Computed values

Compound & Space group & Case & Functional & Remark & Result & measured \\
\hline
MnTe & P6$_{3}$/mmc, #194 & - & PBEsol & doubtful & lattice constant c 6.189 angstrom; longest center-to-vertex distance in the Mn coordination polyhedron 3.095 angstrom & a = 4.13, c = 6.672 Å (α, NiAs type, 175 K) \\
hexagonal WMo2ReSe8 & #187 & (0001) in-plane biaxial strain of +1% & PBE+D3(BJ) & - & lattice parameter along the a axis 3.300 angstrom; lattice constant c 25.21 angstrom; ρ$_{calc}$ 8.336 g/cc; mean nearest-neighbour (NN) spacing 2.530 angstrom; shortest W nearest-neighbour distance 2.538 angstrom; longest center-to-vertex distance in the W coordination polyhedron 2.538 angstrom & - \\